Compound; System; Theory; Remark; Result
Hf(NH2)(HI)I2 adsorbed on Hf/N-terminated HfN(100); -; optB88-vdW//rev-vdW-DF2; "the same calculation in rev-vdW-DF2 missed its lab check; the program warned about an electronic state"; formation energy (reference phases: Hf(s), HI(g), NH₃(g), H₂(g)) -7.31 eV
adsorbed cyclo[CH(SiCl)CHCHCHCH] on the Si-terminated NbSi₂(10-12) surface; -; RPBE//rev-vdW-DF2; the same calculation in rev-vdW-DF2 missed its lab check; ΔE_form (ref. HCl(g), SiH₄(g), CH₄(g), H₂(g)) 5.91 eV
Cl at an interstitial site in amorphous In-Zn oxide (In:Zn = 5:1 at. ratio); at a site where it rests at charge -1 as a chloride ion, with Cl bonded to Zn at 2.41 Å, Zn at 2.42 Å, In at 2.83 Å, Fermi level at the conduction band minimum, against ½Cl2; DD-PBE0; "a learned potential made the glass; not checked against measurements; one site in one model"; defect formation energy E^f[X^q] for q = -1 -1.11 eV
Mo(cyclo[CCHCHCHCH])(CH₂CHCH₂)(CO)₂/Mo(110); -; r2SCAN+rVV10//rev-vdW-DF2; the same calculation in rev-vdW-DF2 missed its lab check; formation energy (reference phases: Mo(s), CH₄(g), H₂O(g), H₂(g)) 8.44 eV
SiCl₂CH₃ on Si-terminated RhSi(011) in the MnP structure, indexed with b < a < c; -; RPBE//rev-vdW-DF2; "the same calculation in rev-vdW-DF2 missed its lab check; some starts fell apart, so it may be short-lived"; ΔE_form (ref. CH₄(g), SiH₄(g), HCl(g), H₂(g)) -1.36 eV
a-InGaZnO (In:Ga:Zn = 2:3:1) with one O atom replaced by N; relative to half a molecule each of N₂ and O₂, electron chemical potential at the CBM, O site with original nearest neighbours Ga at 1.94, 2.06 Å and In at 2.23, 2.37 Å; DD-PBE0; "a learned potential made the glass; not checked against measurements, and a related check on crystals missed; one site in one model"; "defect formation energy E^f[X^q] for q = +1 5.46 eV; defect formation energy E^f[X^q] for q = -1 3.08 eV"
N on O's site in amorphous In-Ga-Zn oxide (In:Ga:Zn = 1:1:2); mean over sites, Fermi level at the conduction band minimum, against ½N2 and ½O2; DD-PBE0; "a learned potential made the glass; not checked against measurements, and a related check on crystals missed; a single hole may be bound too weakly"; defect formation energy E^f[X^q] for q = 0 4.69 eV
F on O's site in amorphous In-Ga-Zn oxide (In:Ga:Zn = 5:1:3); at an O site originally bonded to Zn at 1.99 Å, In at 2.05 Å, In at 2.09 Å, Fermi level at the conduction band minimum, against ½F2 and ½O2; DD-PBE0; "a learned potential made the glass; not checked against measurements; one site in one model"; defect formation energy E^f[X^q] for q = +1 -1.34 eV